At the PBEsol on HSE06 geometries level, a vacancy–Ge defect pair (Va_O–Ge_Zr) in monoclinic ZrO2 (P2_1/c) (charge -1, spin 1/2, on the O site with 3 Zr at a mean 2.09 Å, about C1 symmetry, nucleus: O with 3 Zr at 2.06 to 2.16 Å, 2.76 Å from the atom with the most spin) shows a ¹⁷O Fermi contact term of -9.38 MHz, an anisotropic part b of the ¹⁷O hyperfine interaction (A∥ = a_iso + 2b) of -1.18 MHz, a quadrupolar coupling constant χ of oxygen-17 of -1.03 MHz and a Voronoi spin population of the atom of 0.017 electrons.

At the HSE level, a substitutional Os impurity at the Hf site in m-HfO2 (charge -3, spin 1/2, about C1 symmetry, nucleus: O with 3 Hf at 2.05 to 2.14 Å, 3.21 Å from the atom with the most spin) (remark: this charge is never the stable one) shows a ¹⁷O Fermi contact term of -1.89 MHz, an anisotropic part b of the ¹⁷O hyperfine interaction (A∥ = a_iso + 2b) of -0.96 MHz, a quadrupolar coupling constant χ of oxygen-17 of 1.00 MHz, an EFG asymmetry parameter η of 0.84, a Voronoi spin population of the atom of 0.005 electrons and a p contribution to the site's PAW-sphere spin magnetisation of 0.003 electrons.

At the PBEsol on HSE06 geometries level, a substitutional Mg impurity at the Al site in α-Al2O3 (R-3c) (charge +1, spin 1, about C1 symmetry, nucleus: O with 4 Al at 1.88 to 2.04 Å, 7.21 Å from the atom with the most spin) shows a ¹⁷O Fermi contact term of -6.49 MHz, an anisotropic part b of the ¹⁷O hyperfine interaction (A∥ = a_iso + 2b) of -14.8 MHz, a quadrupolar coupling constant χ of oxygen-17 of -1.25 MHz and a Voronoi spin population of the atom of 0.185 electrons.

According to HSE, a substitutional C impurity at the O site in β-Ga2O3 (charge -1, spin 1/2, on the O site with 3 Ga at a mean 1.87 Å, about Cs symmetry, nucleus: O with 3 Ga at 1.84 to 1.96 Å, 2.99 Å from the atom with the most spin) has a ¹⁷O Fermi contact term of -14.0 MHz, an anisotropic part b of the ¹⁷O hyperfine interaction (A∥ = a_iso + 2b) of -4.25 MHz, a quadrupolar coupling constant χ of oxygen-17 of 6.71 MHz, an EFG asymmetry parameter η of 0.05, a Voronoi spin population of the atom of 0.031 electrons and a s-orbital spin population in the atom's PAW sphere of 0.002 electrons.

At the r²SCAN on HSE06 geometries level, a Ti–La defect pair (Ti_Hf–La_Hf) in ordered Hf0.5Zr0.5O2 (Pc) (polar orthorhombic phase, Hf and Zr in alternate (001) planes, charge 0, spin 1/2, about C1 symmetry, nucleus: O with 1 Ti at 1.86 Å, 1 Zr at 2.24 Å and 1 La at 2.60 Å, 2.23 Å from the atom with the most spin) (remark: a lower, rearranged state exists; in a test radical the isotropic part was over 25% off the all-electron value) shows a ¹⁷O Fermi contact term of -62.4 MHz and an anisotropic part b of the ¹⁷O hyperfine interaction (A∥ = a_iso + 2b) of -55.7 MHz.

At the r²SCAN on HSE06 geometries level, a vacancy–Ti defect pair (Va_Mg–Ti_Mg) in MgO (Fm-3m) (charge -1, spin 1/2, about Cs symmetry, nucleus: O with 6 Mg at 2.08 to 2.14 Å, 4.69 Å from the atom with the most spin, mean of 2 alike) (remark: in a test radical the isotropic part was over 25% off the all-electron value) shows a ¹⁷O Fermi contact term of -0.59 MHz and an anisotropic part b of the ¹⁷O hyperfine interaction (A∥ = a_iso + 2b) of -0.17 MHz.